ordered GaP$_{0.5}$As$_{0.5}$ in #156, (0001) plane strained biaxially by +0.5% / vdW-DF2 / strain energy: 0.467 meV atom⁻¹ / mean in-plane stress σ$_{∥}$ (positive = tensile): 0.589 GPa
TiTeSe$_{2}$S$_{2}$ in #2, +3.6% biaxial strain parallel to (100), zero out-of-plane strain / optPBE-vdW / strain energy: 13.78 meV atom⁻¹ / mean in-plane stress σ$_{∥}$ (positive = tensile): 2.388 GPa
AgHg$_{2}$BSe$_{4}$ in #82, +1.6% biaxial strain parallel to (001), zero out-of-plane strain / PBEsol / strain energy: 4.863 meV atom⁻¹ / mean in-plane stress σ$_{∥}$ (positive = tensile): 1.996 GPa
scandium orthoaluminate in #11, (100) plane strained biaxially by -3% / LDA / strain energy: 16.81 meV atom⁻¹ / mean in-plane stress σ$_{∥}$ (positive = tensile): -7.954 GPa
Hf$_{2}$TiS$_{6}$ in #164, +2% biaxial strain parallel to (0001), zero out-of-plane strain / MACE-MPA-0+D3(BJ) (machine-learned potential) / strain energy: 8.966 meV atom⁻¹ / mean in-plane stress σ$_{∥}$ (positive = tensile): 3.305 GPa
SrCu$_{2}$O$_{2}$ in #141, -0.8% uniaxial deformation along [110] / CHGNet 0.3.0 (machine-learned potential) / strain energy: 0.175 meV atom⁻¹ / tension-positive uniaxial stress: -0.457 GPa
tetragonal lanthanum orthoniobate, (001) plane strained biaxially by +0.8% / MACE-MPA-0 (machine-learned potential) / strain energy: 1.229 meV atom⁻¹ / mean in-plane stress σ$_{∥}$ (positive = tensile): 1.676 GPa
Al$_{3}$B$_{3}$As$_{4}$Sb$_{2}$ in #156, (0001) plane strained biaxially by -0.75% / PBEsol / strain energy: 1.107 meV atom⁻¹ / mean in-plane stress σ$_{∥}$ (positive = tensile): -1.245 GPa
hafnon (hafnium(IV) silicate), (001) plane strained biaxially by +1% / MACE-MPA-0+D3(BJ) (machine-learned potential) / strain energy: 2.729 meV atom⁻¹ / mean in-plane stress σ$_{∥}$ (positive = tensile): 3.914 GPa
ScRhTe in F-43m, +2.25% biaxial strain in the (001) plane / optB86b-vdW / strain energy: 11.09 meV atom⁻¹ / mean in-plane stress σ$_{∥}$ (positive = tensile): 3.860 GPa
ZnGa$_{4}$P$_{4}$S in #160, +1.5% biaxial strain parallel to (11-20), zero out-of-plane strain / PBEsol / strain energy: 5.515 meV atom⁻¹ / mean in-plane stress σ$_{∥}$ (positive = tensile): 2.856 GPa
thortveitite (scandium pyrosilicate), +1% uniaxial deformation along [001] / MACE-MPA-0+D3(BJ) (machine-learned potential) / strain energy: 0.593 meV atom⁻¹ / tension-positive uniaxial stress: 1.631 GPa
alpha-germanium(II) telluride in #160, shear strain of +2.25% between the [0001] and [1-100] directions / optB88-vdW / strain energy: 1.050 meV atom⁻¹ / stress in shear: 0.486 GPa
Zr3Ti6CN2 in C2/m, +1.6% biaxial strain in the (001) plane / PET-MAD-S 1.6 (machine-learned potential) / strain energy: 6.408 meV atom⁻¹ / mean in-plane stress σ$_{∥}$ (positive = tensile): 4.165 GPa
MgAl2SnO6 in R3, +0.5% biaxial strain in the (0001) plane / PBEsol / strain energy: 0.688 meV atom⁻¹ / mean in-plane stress σ$_{∥}$ (positive = tensile): 2.244 GPa
Ag$_{2}$CdGeSe$_{3}$Te in #8, (010) plane strained biaxially by +1.6% / r2SCAN / strain energy: 3.281 meV atom⁻¹ / mean in-plane stress σ$_{∥}$ (positive = tensile): 1.185 GPa